Relaxed structures from a DFT study of Zn on Si's site near the interface of amorphous SiO2 on amorphous InGaZnO4

They can include metastable forms and reference structures, such as a clean host or a free molecule. Learned potentials proposed many of the starting structures, and made any amorphous part.

A periodic cell (Ga20In20O150Si34Zn21), relaxed in r2SCAN:
245
Lattice="11 0 0 0 11 0 0 0 26.3236" pbc="T T T"
O 6.683 4.396 0.186
Si 9.264 9.996 0.223
Zn 10.049 2.099 0.264
O 7.594 9.701 0.273
O 6.544 1.712 0.385
O 1.495 7.449 0.449
O 4.733 9.969 0.401
O 4.444 3.498 0.586
Zn 0.324 5.829 0.638
O 9.473 0.443 0.812
In 5.106 5.652 0.793
Ga 6.316 10.997 0.774
O 2.032 10.289 0.926
O 1.726 2.538 1.103
O 6.373 7.338 1.149
O 9.412 6.007 1.166
O 9.98 8.897 1.197
In 8.352 7.59 1.835
O 9.517 3.069 1.921
Ga 0.977 8.717 1.871
Zn 2.955 3.805 2.046
In 2.001 0.917 2.308
O 1.151 4.83 2.259
Zn 4.676 9.328 2.608
O 6.15 10.772 2.575
O 4.324 5.297 2.703
Zn 8.054 2.277 2.813
O 2.786 8.399 2.836
Ga 10.93 3.557 2.926
O 0.142 7.495 3.124
O 6.25 2.795 3.193
O 0.78 10.241 3.212
O 3.588 10.868 3.397
O 3.361 2.504 3.49
O 0.765 2.105 3.724
Zn 3.757 6.941 3.746
O 8.147 8.517 3.673
Ga 5.662 4.444 3.765
O 7.07 5.625 3.913
Zn 7.537 10.313 3.879
In 5.139 1.204 4.027
Zn 0.883 5.928 3.954
O 8.643 0.911 4.137
Ga 2.318 9.745 4.174
O 5.191 8.21 4.269
O 10.443 4.501 4.518
In 10.685 0.577 4.699
In 9.985 8.127 4.711
Zn 6.87 7.37 4.917
O 2.51 6.103 4.974
Ga 2.525 2.134 5.128
In 8.477 4.874 5.31
O 6.309 10.904 5.329
O 4.848 4.53 5.443
O 1.777 0.452 5.484
O 2.716 8.941 5.745
O 10.363 9.822 5.737
O 7.32 3.207 5.767
O 8.659 6.897 5.831
O 4.236 1.78 5.917
Zn 5.105 9.319 5.953
O 0.239 7.01 6.088
In 7.918 1.24 6.295
O 1.925 3.498 6.315
Ga 3.24 4.915 6.294
O 10.111 1.836 6.358
Zn 10.921 3.631 6.354
Ga 1.959 7.45 6.506
Ga 5.731 3.558 6.799
O 6.289 7.957 6.941
O 9.484 4.761 7.299
In 2.112 10.441 7.299
O 3.044 6.319 7.478
Ga 10.015 6.626 7.465
Ga 4.553 0.969 7.636
Zn 10.053 9.843 7.627
O 4.334 10.133 7.58
O 8.178 10.603 7.614
O 6.168 1.832 7.651
O 6.597 4.965 7.785
O 4.062 3.865 7.895
Ga 7.553 8.886 7.897
O 1.614 8.605 8.207
O 2.81 1.219 8.308
O 9.243 8.136 8.262
Zn 10.375 1.64 8.352
Ga 2.429 3.01 8.416
Zn 5.726 6.654 8.414
O 8.549 2.244 8.53
O 0.359 10.983 8.457
Ga 8.021 4.05 8.598
O 0.589 3.234 8.744
O 0.375 6.168 8.765
Ga 6.894 1.435 9.412
In 2.315 6.931 9.406
O 4.378 7.635 9.501
Ga 10.808 4.676 9.639
O 6.879 9.038 9.623
O 5.11 0.684 9.744
Zn 4.889 4.111 9.817
In 4.805 9.607 9.765
Zn 0.955 9.611 9.947
O 6.667 3.276 9.95
O 8.977 4.914 9.953
O 3.168 3.058 10.23
O 6.3 6.11 10.469
O 3.513 5.566 10.594
O 2.857 10.112 10.736
O 10.357 10.325 10.805
O 7.737 0.681 10.905
In 3.179 1.127 10.903
In 8.42 9.563 10.894
O 1.403 8.011 11.08
Ga 7.955 5.87 11.221
O 0.577 4.982 11.305
Ga 4.793 6.738 11.341
O 9.82 2.536 11.389
Zn 2.405 4.261 11.528
O 8.987 7.336 11.654
Ga 10.616 0.907 11.77
In 7.794 2.715 11.782
O 1.312 1.599 11.93
O 4.778 8.511 12.052
In 0.175 6.906 12.341
O 5.77 2.533 12.376
Zn 10.639 3.838 12.598
O 7.649 4.676 12.6
In 2.713 8.966 12.721
O 7.593 9.467 12.819
O 3.641 1.115 13.008
O 4.588 5.729 13.091
O 9.939 0.058 13.33
O 2.211 6.885 13.377
Si 5.131 1.534 13.52
O 2.465 4.18 13.461
Ga 5.768 9.205 13.538
Zn 7.933 0.242 13.578
O 10.259 5.504 13.619
Zn 8.535 7.901 13.569
O 5.961 0.14 13.655
O 10.433 8.404 13.661
O 1.377 10.199 13.755
In 5.989 4.243 13.887
Si 3.128 5.635 13.9
In 1.928 2.004 13.963
O 8.242 2.11 13.97
O 10.883 2.677 14.121
Si 10.836 9.906 14.109
O 6.654 7.765 14.405
O 4.091 9.256 14.509
O 5.102 2.549 14.758
Si 9.486 2.55 14.947
Si 9.778 5.459 15.164
O 8.667 6.655 15.377
O 9.105 4.032 15.498
O 6.374 5.303 15.54
O 3.424 5.678 15.488
Si 7.014 6.738 15.628
O 10.311 10.038 15.648
O 2.137 2.021 15.943
O 0.053 5.706 16.105
Si 4.064 9.717 16.086
O 9.723 1.551 16.188
O 5.376 10.634 16.299
O 2.747 10.53 16.516
O 7.879 10.79 16.515
Si 9.485 0.015 16.636
O 4.384 3.765 17.049
Si 3.591 5.151 17.02
Si 2.482 1.025 17.137
O 6.673 7.41 17.053
O 4.239 8.464 17.074
Si 6.5 0.227 17.279
O 6.306 1.83 17.408
O 2.09 5.001 17.633
Si 0.561 5.526 17.621
Si 5.276 7.523 17.88
O 3.789 1.454 18.014
Si 4.957 2.575 17.955
O 4.469 6.133 17.973
O 9.961 10.738 18.142
O 1.273 0.963 18.205
O 0.484 6.998 18.294
O 10.573 4.526 18.426
O 6.445 10.594 18.771
Si 10.919 0.712 19.019
O 10.053 2.06 19.226
O 5.732 8.127 19.317
O 5.344 3.169 19.417
O 2.506 8.136 19.576
Si 10.327 3.566 19.707
Si 1.07 7.396 19.735
Si 5.804 9.652 19.916
O 4.251 10.015 20.236
O 0.243 0.051 20.443
O 3.131 4.137 20.406
O 0.08 8.415 20.507
O 0.661 3.512 20.608
O 9.082 4.083 20.619
O 1.268 6.054 20.604
Si 4.706 3.944 20.673
Si 3.255 8.882 20.812
O 5.317 5.439 20.882
Si 1.746 4.59 21.079
Si 0.536 9.745 21.332
O 6.589 9.786 21.316
O 4.042 7.751 21.663
O 2.112 9.607 21.693
O 4.935 3.085 22.02
Si 4.988 6.506 22.06
Si 8.766 4.01 22.206
O 7.511 3.048 22.519
O 6.406 7.098 22.534
O 1.883 4.634 22.68
O 10.737 9.862 22.706
O 8.448 5.475 22.829
Si 6.653 10.403 22.837
O 6 0.881 22.861
Si 6.065 2.479 23
O 10.133 3.553 22.951
O 8.844 8.073 23.058
O 8.24 10.626 23.135
O 4.259 5.698 23.27
Si 7.801 6.872 23.288
Si 9.381 9.547 23.483
Si 2.773 5.308 23.848
O 5.982 9.485 23.97
O 2.106 6.733 24.304
O 5.711 2.935 24.518
Si 10.436 3.584 24.541
O 7.481 6.772 24.896
O 9.745 9.648 25.049
O 0.41 2.41 25.072
O 2.806 4.322 25.097
O 2.83 9.153 25.107
O 10.712 5.059 25.212
O 8.984 3.208 25.258
O 3.304 0.884 25.537
Zn 2.336 2.529 25.565
Si 2.603 7.609 25.558
In 6.013 8.317 25.619
In 8.511 5.143 25.882
O 4.134 7.113 25.982
Si 5.81 3.028 26.135
Si 3.193 10.399 26.091

A periodic cell (Ga20In20O150Si34Zn21), relaxed in r2SCAN:
245
Lattice="11 0 0 0 11 0 0 0 26.3236" pbc="T T T"
Si 9.309 9.955 0.209
O 6.861 1.654 0.276
O 7.624 9.704 0.335
O 1.424 7.542 0.407
O 4.749 10.002 0.356
O 4.55 3.101 0.499
In 4.876 5.483 0.475
O 9.714 0.415 0.637
Zn 8.92 2.071 0.608
Zn 0.228 5.968 0.742
Ga 6.322 10.99 0.785
O 2.049 10.418 0.882
O 6.301 7.186 1.028
O 1.83 2.763 1.098
O 9.299 6.02 1.157
O 9.958 8.878 1.244
In 8.201 7.594 1.796
Ga 0.885 8.743 1.88
In 1.812 1.014 2.213
O 9.016 3.158 2.209
Zn 2.674 3.983 2.321
O 0.879 4.865 2.349
O 4.176 5.306 2.511
Zn 4.542 9.405 2.538
O 6.057 10.835 2.568
O 2.691 8.468 2.779
Ga 10.601 3.609 2.95
O 5.975 2.844 3.134
O 0.088 7.502 3.148
O 0.692 10.273 3.171
O 3.46 10.961 3.327
O 0.462 2.079 3.498
Zn 7.808 2.446 3.489
O 3.143 2.586 3.574
Zn 3.647 6.987 3.638
O 8.055 8.534 3.64
Ga 5.493 4.532 3.667
O 6.932 5.65 3.928
Zn 7.351 10.284 3.93
In 4.987 1.224 4.009
Zn 0.698 5.931 4.094
Ga 2.233 9.812 4.121
O 5.08 8.247 4.194
O 8.527 0.81 4.284
O 10.256 4.512 4.585
In 10.612 0.585 4.697
In 9.893 8.171 4.688
O 2.454 6.123 4.901
Zn 6.751 7.414 4.872
Ga 2.492 2.193 5.246
O 6.112 10.908 5.328
O 4.742 4.56 5.38
In 8.288 4.95 5.41
O 1.709 0.542 5.461
O 7.249 3.118 5.577
O 2.645 9.008 5.692
O 8.575 6.973 5.838
O 10.48 9.795 5.75
Zn 4.963 9.313 5.93
O 4.223 1.885 5.956
O 0.187 6.974 6.044
O 1.828 3.575 6.337
Ga 3.166 4.984 6.262
In 7.881 1.218 6.382
O 10.079 1.83 6.367
Zn 10.803 3.64 6.365
Ga 1.886 7.519 6.477
Ga 5.599 3.488 6.685
O 6.181 7.953 6.92
O 9.391 4.778 7.301
In 1.999 10.473 7.274
O 3.022 6.402 7.42
Ga 9.975 6.626 7.452
O 8.144 10.508 7.529
O 6.113 1.833 7.63
O 6.563 4.913 7.613
Zn 10.014 9.799 7.622
O 4.221 10.138 7.582
Ga 4.489 0.96 7.676
O 3.992 3.917 7.877
Ga 7.489 8.82 7.887
O 1.526 8.605 8.146
O 2.723 1.265 8.242
Zn 5.603 6.599 8.309
O 9.188 8.102 8.277
Zn 10.325 1.643 8.378
Ga 2.358 3.053 8.412
O 8.468 2.236 8.48
O 0.286 10.974 8.474
Ga 7.928 4.048 8.592
O 0.343 6.143 8.729
O 0.517 3.237 8.766
Ga 6.798 1.483 9.414
In 2.254 6.959 9.371
O 4.327 7.63 9.466
Ga 10.74 4.686 9.644
O 6.827 9.075 9.611
O 5.019 0.709 9.701
In 4.748 9.606 9.745
Zn 4.811 4.121 9.807
O 6.597 3.317 9.923
O 8.91 4.91 9.929
Zn 0.886 9.644 9.969
O 3.103 3.064 10.217
O 6.253 6.1 10.405
O 3.443 5.577 10.564
O 2.808 10.124 10.712
O 7.654 0.718 10.86
In 3.102 1.14 10.913
In 8.342 9.649 10.896
O 10.294 10.355 10.856
O 1.35 8.018 11.055
Ga 7.9 5.87 11.201
O 0.5 5.001 11.309
Ga 4.754 6.743 11.284
O 9.766 2.545 11.416
Zn 2.328 4.279 11.505
O 8.948 7.314 11.66
Ga 10.568 0.925 11.829
In 7.743 2.692 11.802
O 1.263 1.627 11.95
O 4.754 8.525 11.999
O 5.716 2.535 12.34
In 0.125 6.928 12.342
Zn 10.563 3.874 12.619
O 7.617 4.671 12.582
In 2.688 8.962 12.69
O 7.578 9.507 12.835
O 3.593 1.119 12.999
O 4.559 5.738 13.044
O 9.911 0.082 13.403
O 2.437 4.193 13.436
O 2.186 6.897 13.352
Si 5.089 1.543 13.497
Zn 8.507 7.913 13.542
Ga 5.751 9.211 13.492
O 5.922 0.154 13.644
O 10.298 5.53 13.695
O 10.4 8.422 13.681
O 1.364 10.195 13.718
Zn 7.901 0.233 13.761
In 5.944 4.243 13.863
Si 3.106 5.649 13.863
In 1.907 2.051 13.976
O 8.21 2.135 14.013
O 10.853 2.705 14.127
Si 10.836 9.917 14.126
O 6.619 7.735 14.331
O 4.078 9.245 14.465
O 5.048 2.555 14.733
Si 9.466 2.583 14.971
Si 9.771 5.493 15.225
O 8.641 6.68 15.379
O 9.098 4.061 15.538
O 6.361 5.297 15.511
O 3.41 5.679 15.45
Si 6.985 6.74 15.578
O 10.406 10.069 15.695
O 2.079 2.047 15.964
Si 4.056 9.706 16.04
O 9.737 1.59 16.214
O 10.982 5.747 16.248
O 5.412 10.556 16.268
O 7.923 10.795 16.396
O 2.77 10.569 16.453
Si 9.526 0.045 16.633
O 4.415 3.762 16.982
Si 3.595 5.13 16.971
O 6.619 7.442 16.979
O 4.163 8.448 17.031
Si 2.484 1.034 17.127
Si 6.543 0.198 17.202
O 6.323 1.797 17.314
O 2.11 4.93 17.599
Si 0.6 5.49 17.712
Si 5.231 7.526 17.819
Si 4.995 2.569 17.878
O 4.452 6.123 17.931
O 3.809 1.469 17.977
O 1.302 0.897 18.224
O 9.918 10.794 18.166
O 0.616 6.927 18.454
O 10.672 4.487 18.579
O 6.561 10.575 18.697
Si 10.957 0.668 19.065
O 5.721 8.134 19.24
O 5.446 3.193 19.311
O 10.181 2.044 19.394
O 2.634 8.162 19.622
Si 5.894 9.646 19.838
Si 10.462 3.546 19.877
Si 1.266 7.324 19.865
O 4.369 10.098 20.192
O 0.272 10.915 20.442
O 3.239 3.901 20.48
Si 4.841 3.925 20.607
O 1.607 6.006 20.731
O 0.26 8.284 20.688
O 0.771 3.524 20.814
O 9.235 4.07 20.814
O 5.259 5.489 20.768
Si 3.393 8.969 20.814
Si 1.957 4.511 21.23
O 6.721 9.688 21.216
Si 0.66 9.691 21.405
O 4.244 7.881 21.658
O 2.254 9.679 21.712
O 5.293 3.131 21.93
Si 5.147 6.582 21.957
O 6.661 7.023 22.278
Si 8.962 3.903 22.402
O 6.116 0.766 22.701
O 7.801 2.818 22.661
Si 6.757 10.28 22.745
O 2.227 4.581 22.828
O 10.877 9.824 22.791
Si 6.273 2.343 22.924
O 9.045 7.93 22.984
O 8.491 5.311 23.091
O 8.338 10.477 23.084
O 10.336 3.547 23.168
O 4.498 5.889 23.279
Si 7.911 6.823 23.25
Si 9.488 9.421 23.473
Si 3.045 5.471 23.904
O 6.057 9.371 23.869
O 2.182 6.815 24.25
O 5.813 2.72 24.429
Si 10.715 3.639 24.756
O 7.479 6.842 24.828
O 1.003 2.707 24.978
O 2.775 9.261 25.07
O 9.722 9.446 25.061
O 3.33 4.678 25.287
O 10.796 5.175 25.312
O 3.41 0.943 25.452
O 9.263 3.218 25.462
Si 2.553 7.726 25.536
In 5.976 8.307 25.597
Zn 2.776 2.763 25.737
In 8.518 5.2 25.781
Si 5.94 2.892 26.022
O 4.067 7.266 26.016
Si 3.201 10.503 26.038
O 6.649 4.358 26.307

A periodic cell (Ga20In20O150Si34Zn21), relaxed in r2SCAN:
245
Lattice="11 0 0 0 11 0 0 0 26.3236" pbc="T T T"
Si 9.222 10.029 0.145
Si 3.536 10.162 0.083
O 7.54 9.935 0.232
O 6.84 1.849 0.348
O 1.555 7.436 0.426
Zn 8.882 2.104 0.47
Zn 0.469 5.741 0.539
O 9.734 0.47 0.55
Ga 6.088 0.169 0.673
O 4.682 3.551 0.657
In 5.311 5.651 0.83
O 4.822 9.353 0.815
O 2.166 10.317 0.944
O 2.032 2.514 1.014
O 9.564 5.921 0.981
O 6.713 7.194 1.113
O 9.945 8.953 1.167
Ga 0.858 8.662 1.879
In 8.639 7.433 1.964
O 9.208 3.124 2.112
Zn 3.041 3.803 2.057
O 1.101 4.776 2.235
In 1.939 0.915 2.275
O 6.152 0.007 2.523
O 4.306 5.336 2.684
Zn 4.876 9.354 2.75
Ga 10.798 3.571 2.876
O 2.447 8.263 2.934
O 10.793 7.417 3.073
O 6.092 2.86 3.242
O 0.704 10.234 3.192
Zn 7.913 2.386 3.264
O 3.575 10.778 3.408
O 0.615 2.066 3.545
O 3.268 2.463 3.513
Zn 3.647 6.942 3.689
O 8.106 8.532 3.693
Ga 5.603 4.522 3.807
Zn 7.468 10.325 3.814
O 7.055 5.645 3.944
Zn 0.797 5.944 3.892
In 5.059 1.198 4.026
Ga 2.25 9.706 4.136
O 8.604 0.857 4.25
O 5.111 8.175 4.271
O 10.375 4.5 4.511
In 10.678 0.593 4.702
In 9.921 8.183 4.803
Zn 6.833 7.397 4.919
O 2.417 6.107 4.958
Ga 2.542 2.166 5.195
O 6.226 10.865 5.297
In 8.431 4.901 5.374
O 1.755 0.524 5.474
O 4.795 4.585 5.47
O 7.29 3.17 5.707
O 2.673 8.983 5.751
O 10.492 9.838 5.803
O 8.607 6.926 5.896
O 4.26 1.856 5.958
Zn 5.037 9.323 5.968
O 0.192 7.023 6.105
In 7.898 1.218 6.347
O 1.885 3.528 6.32
Zn 10.885 3.642 6.318
Ga 3.177 4.957 6.293
O 10.104 1.846 6.365
Ga 1.913 7.481 6.491
Ga 5.665 3.515 6.767
O 6.231 7.954 6.943
O 9.464 4.757 7.313
In 2.044 10.463 7.282
O 3.022 6.367 7.46
Ga 9.99 6.627 7.497
O 4.278 10.139 7.597
O 8.156 10.549 7.58
Ga 4.523 0.964 7.684
O 6.15 1.816 7.659
O 6.576 4.927 7.737
Zn 10.03 9.838 7.675
O 4.022 3.893 7.914
Ga 7.516 8.846 7.909
O 1.571 8.624 8.214
O 2.768 1.24 8.291
O 9.215 8.13 8.304
Zn 10.365 1.666 8.359
Ga 2.407 3.029 8.449
Zn 5.661 6.613 8.367
O 0.329 0.001 8.49
O 8.517 2.229 8.513
Ga 7.98 4.034 8.609
O 0.574 3.238 8.779
O 0.357 6.165 8.774
Ga 6.858 1.442 9.427
In 2.287 6.949 9.399
O 4.358 7.623 9.49
Ga 10.779 4.679 9.65
O 6.848 9.048 9.633
O 5.068 0.688 9.738
Zn 4.869 4.116 9.83
In 4.773 9.598 9.765
O 8.947 4.91 9.949
O 6.645 3.276 9.957
Zn 0.927 9.621 9.96
O 3.157 3.054 10.254
O 6.264 6.076 10.452
O 3.467 5.573 10.591
O 2.836 10.109 10.739
O 10.33 10.317 10.838
O 7.704 0.677 10.895
In 3.145 1.123 10.923
In 8.386 9.573 10.911
O 1.376 8.012 11.084
Ga 7.921 5.857 11.221
O 0.54 4.983 11.317
Ga 4.768 6.733 11.323
O 9.788 2.524 11.403
Zn 2.369 4.267 11.53
O 8.951 7.324 11.659
Ga 10.589 0.899 11.799
In 7.766 2.687 11.808
O 1.284 1.601 11.943
O 4.765 8.509 12.032
In 0.149 6.91 12.347
O 5.74 2.52 12.374
Zn 10.597 3.841 12.602
O 7.625 4.661 12.601
In 2.698 8.957 12.717
O 7.584 9.477 12.845
O 3.613 1.103 13.019
O 4.566 5.723 13.078
O 9.919 0.059 13.369
O 2.191 6.883 13.377
Si 5.104 1.527 13.525
O 2.444 4.179 13.462
Ga 5.755 9.197 13.522
O 10.243 5.506 13.631
Zn 8.514 7.892 13.567
O 5.939 0.137 13.664
Zn 7.915 0.226 13.69
O 10.409 8.402 13.676
O 1.364 10.188 13.743
In 5.957 4.234 13.883
Si 3.11 5.634 13.895
In 1.91 2.02 13.971
O 8.222 2.114 14.002
O 10.862 2.686 14.123
Si 10.83 9.901 14.124
O 6.621 7.728 14.367
O 4.08 9.242 14.489
O 5.064 2.545 14.759
Si 9.475 2.56 14.965
Si 9.765 5.47 15.177
O 8.644 6.659 15.374
O 9.103 4.041 15.523
O 6.364 5.283 15.538
O 3.418 5.673 15.48
Si 6.99 6.725 15.607
O 10.352 10.043 15.678
O 2.098 2.026 15.952
O 0.033 5.738 16.121
Si 4.054 9.701 16.065
O 9.733 1.563 16.202
O 5.388 10.583 16.29
O 7.895 10.793 16.448
O 2.745 10.534 16.475
Si 9.5 0.023 16.64
O 4.367 3.758 17.043
Si 3.58 5.147 17.013
O 6.646 7.42 17.017
O 4.197 8.443 17.049
Si 2.471 1.014 17.125
Si 6.517 0.212 17.239
O 6.302 1.813 17.347
O 2.079 5.01 17.624
Si 0.557 5.555 17.631
Si 4.959 2.553 17.918
Si 5.255 7.524 17.853
O 3.791 1.434 17.983
O 4.463 6.127 17.962
O 1.276 0.92 18.206
O 9.927 10.767 18.163
O 0.5 7.029 18.303
O 10.571 4.564 18.449
O 6.514 10.594 18.737
Si 10.922 0.717 19.034
O 10.098 2.089 19.244
O 5.732 8.143 19.275
O 5.372 3.123 19.38
O 2.533 8.208 19.531
Si 10.343 3.598 19.729
Si 1.121 7.433 19.728
Si 5.843 9.665 19.878
O 4.297 10.073 20.179
O 3.147 4.072 20.363
O 0.245 0.056 20.458
O 0.138 8.424 20.543
O 0.667 3.58 20.645
Si 4.728 3.917 20.622
O 9.081 4.093 20.634
O 1.387 6.088 20.573
O 5.313 5.428 20.767
Si 3.305 8.938 20.762
Si 1.809 4.615 21.067
O 6.615 9.76 21.283
Si 0.589 9.766 21.354
O 4.122 7.797 21.572
O 2.178 9.653 21.674
Si 5.076 6.542 21.922
O 4.97 3.079 21.981
Si 8.793 3.963 22.224
O 6.547 7.072 22.294
O 7.525 3.021 22.531
O 2.005 4.704 22.661
O 10.819 9.882 22.749
O 6.019 0.831 22.815
O 8.95 8.052 22.841
Si 6.692 10.356 22.815
O 10.146 3.453 22.933
O 8.519 5.421 22.92
Si 6.074 2.428 22.963
O 8.289 10.602 23.064
O 4.4 5.782 23.181
Si 7.878 6.899 23.154
Si 9.415 9.506 23.416
Si 2.933 5.408 23.784
O 6.078 9.403 23.953
O 2.238 6.802 24.277
O 5.691 2.827 24.487
Si 10.583 3.441 24.5
O 0.721 2.343 24.727
O 7.576 6.884 24.76
O 3.084 4.412 25.019
O 9.621 9.452 25.008
O 10.899 4.936 25.121
O 3.071 9.142 25.223
O 9.132 3.176 25.252
Zn 2.288 2.865 25.553
In 8.661 5.243 25.613
Si 2.748 7.585 25.595
In 6.21 8.32 25.701
O 4.241 6.983 25.987
Si 5.948 3.091 26.061
O 4.382 0.529 26.158
O 6.827 4.475 26.222

A periodic cell (Ga20In20O150Si34Zn21, charge +1, net moment 1 μB), relaxed in r2SCAN:
245
Lattice="11 0 0 0 11 0 0 0 26.3236" pbc="T T T"
O 6.835 4.455 0.014
Si 9.352 10.042 0.124
O 7.666 9.854 0.238
O 6.73 1.785 0.317
O 9.753 0.512 0.527
Zn 8.883 2.142 0.518
O 1.562 7.405 0.494
O 4.798 9.977 0.463
O 4.606 3.59 0.565
Zn 0.406 5.772 0.588
Ga 6.357 0.068 0.805
In 5.33 5.694 0.876
O 2.061 10.316 0.928
O 1.99 2.539 0.98
O 9.5 5.99 1.036
O 6.593 7.363 1.137
O 10.049 8.973 1.159
In 8.583 7.574 1.882
Ga 0.96 8.694 1.891
Zn 3.007 3.832 2.065
O 9.103 3.147 2.162
O 1.054 4.691 2.205
In 1.883 0.932 2.297
Zn 4.671 9.372 2.61
O 6.162 10.864 2.593
O 4.314 5.329 2.68
O 2.723 8.399 2.839
Ga 10.711 3.545 2.903
O 0.005 7.437 3.089
O 6.063 2.82 3.197
O 0.747 10.203 3.228
Zn 7.901 2.373 3.411
O 3.547 10.884 3.359
O 0.52 2.016 3.501
O 3.224 2.517 3.537
Zn 3.715 6.964 3.736
O 8.187 8.527 3.684
Ga 5.595 4.483 3.805
O 7.04 5.618 3.934
Zn 0.815 5.882 3.932
In 5.059 1.191 4.048
Zn 7.438 10.263 3.959
O 5.17 8.226 4.215
Ga 2.301 9.752 4.16
O 8.598 0.804 4.306
O 10.38 4.497 4.524
In 10.678 0.565 4.761
In 9.995 8.145 4.779
O 2.458 6.103 4.927
Zn 6.85 7.391 4.875
Ga 2.577 2.188 5.228
In 8.422 4.91 5.374
O 6.181 10.882 5.358
O 1.797 0.539 5.477
O 4.808 4.58 5.471
O 7.289 3.145 5.665
O 2.735 8.972 5.736
O 10.625 9.77 5.814
O 8.627 6.934 5.873
O 4.296 1.884 5.986
Zn 5.024 9.295 5.968
O 0.223 6.947 6.102
O 1.891 3.542 6.336
Ga 3.191 4.971 6.288
In 7.917 1.228 6.407
O 10.103 1.85 6.38
Zn 10.883 3.635 6.362
Ga 1.915 7.503 6.515
Ga 5.658 3.491 6.765
O 6.232 7.934 6.928
O 9.434 4.74 7.312
In 2.066 10.464 7.291
O 3.045 6.376 7.451
Ga 10.007 6.6 7.504
O 8.242 10.485 7.477
O 4.285 10.145 7.621
Ga 4.562 0.961 7.696
O 6.173 1.832 7.723
Zn 10.096 9.781 7.682
O 6.572 4.885 7.757
O 4.022 3.898 7.91
Ga 7.54 8.832 7.858
O 1.568 8.592 8.17
O 2.81 1.25 8.326
O 9.215 8.088 8.322
Zn 10.379 1.633 8.37
Ga 2.403 3.044 8.436
Zn 5.662 6.623 8.353
O 0.377 10.99 8.471
O 8.508 2.196 8.589
Ga 7.993 4.016 8.612
O 0.567 3.227 8.762
O 0.358 6.123 8.784
In 2.28 6.938 9.395
O 4.347 7.65 9.481
Ga 6.863 1.464 9.553
O 6.86 9.134 9.569
Ga 10.794 4.64 9.697
O 5.102 0.695 9.806
Zn 4.856 4.138 9.785
In 4.787 9.611 9.78
O 6.622 3.301 10.045
O 8.95 4.894 9.961
Zn 0.936 9.625 9.964
O 3.14 3.071 10.252
O 6.303 6.182 10.403
O 3.527 5.574 10.559
O 2.837 10.098 10.739
O 10.264 10.304 10.738
In 3.086 1.121 10.823
In 8.408 9.446 10.876
O 7.743 0.771 11.085
O 1.393 8.008 11.082
Ga 7.944 5.927 11.166
O 0.615 4.995 11.312
Ga 4.782 6.784 11.28
O 9.879 2.63 11.393
Zn 2.472 4.291 11.572
O 8.994 7.356 11.631
Ga 10.483 0.901 11.653
In 7.87 2.861 11.826
O 1.232 1.456 11.874
O 4.768 8.538 12.034
In 0.178 6.895 12.34
O 5.742 2.642 12.507
O 7.595 4.803 12.592
Zn 10.882 3.8 12.68
In 2.696 8.978 12.706
O 7.535 9.421 12.778
O 3.603 1.103 12.942
O 4.542 5.83 13.07
O 9.908 0.07 13.28
Zn 7.879 0.298 13.28
O 2.172 6.99 13.439
Si 5.064 1.489 13.487
O 2.399 4.297 13.464
Ga 5.753 9.189 13.543
O 5.925 0.146 13.638
O 10.267 5.483 13.601
Zn 8.517 7.906 13.578
O 10.424 8.42 13.63
In 5.949 4.426 13.842
O 1.335 10.259 13.809
In 1.726 1.49 13.939
O 8.228 2.137 13.905
Si 3.079 5.711 13.906
Si 10.76 9.924 14.091
O 10.898 2.597 14.173
O 6.632 7.784 14.469
O 4.051 9.275 14.496
O 5.109 2.615 14.675
Si 9.447 2.531 14.925
Si 9.784 5.447 15.143
O 8.675 6.652 15.351
O 9.102 4.024 15.467
O 3.459 5.719 15.483
O 6.382 5.305 15.568
O 10.252 10.046 15.627
Si 7.034 6.743 15.664
O 2.369 1.868 15.788
O 0.053 5.691 16.09
Si 4.045 9.662 16.096
O 9.611 1.539 16.179
O 5.318 10.636 16.29
Si 9.419 0.001 16.634
O 2.719 10.416 16.616
O 7.829 10.72 16.556
O 4.371 3.727 16.982
Si 3.601 5.139 16.996
O 4.295 8.384 17.026
Si 2.504 0.971 17.104
O 6.731 7.358 17.12
Si 6.456 0.2 17.277
O 6.272 1.811 17.361
O 2.099 4.984 17.602
Si 0.572 5.519 17.601
Si 4.934 2.556 17.931
Si 5.303 7.471 17.898
O 1.205 1.073 18.05
O 3.766 1.436 18.025
O 4.495 6.077 17.982
O 9.95 10.753 18.128
O 0.503 6.998 18.262
O 10.59 4.526 18.423
O 6.383 10.597 18.777
Si 10.927 0.744 18.962
O 10.047 2.069 19.25
O 5.708 8.112 19.333
O 5.331 3.167 19.377
O 2.511 8.136 19.565
Si 10.329 3.58 19.711
Si 1.066 7.41 19.706
Si 5.787 9.639 19.927
O 0.379 0.064 20.342
O 4.243 10.002 20.278
O 3.122 4.15 20.369
O 0.075 8.441 20.463
O 0.655 3.53 20.628
Si 4.694 3.937 20.634
O 9.084 4.123 20.615
O 1.25 6.07 20.586
O 5.325 5.421 20.843
Si 3.248 8.857 20.824
Si 1.748 4.614 21.056
Si 0.552 9.77 21.278
O 6.601 9.771 21.31
O 4.027 7.709 21.663
O 2.102 9.563 21.716
O 4.913 3.071 21.98
Si 5.028 6.498 22.015
Si 8.763 4.001 22.196
O 6.458 7.104 22.416
O 7.496 3.044 22.469
O 10.707 9.963 22.617
O 1.934 4.694 22.656
O 5.985 0.864 22.823
Si 6.64 10.386 22.831
Si 6.056 2.46 22.941
O 10.107 3.512 22.941
O 8.458 5.448 22.898
O 8.896 8.076 22.877
Si 7.837 6.914 23.194
O 8.218 10.614 23.165
O 4.362 5.686 23.267
Si 9.389 9.537 23.408
Si 2.877 5.293 23.808
O 5.959 9.463 23.956
O 2.229 6.656 24.408
O 5.73 2.905 24.47
Si 10.541 3.524 24.506
O 0.718 2.449 24.697
O 7.55 6.892 24.81
O 2.96 4.165 24.974
O 9.746 9.49 24.977
O 10.824 5.011 25.143
O 2.915 9.106 25.171
O 9.112 3.19 25.274
Zn 2.445 2.4 25.408
O 3.434 0.833 25.529
Si 2.715 7.565 25.645
In 8.639 5.258 25.667
In 6.131 8.368 25.65
Si 5.921 3.105 26.058
O 4.248 7.102 26.077
Si 3.254 10.366 26.137
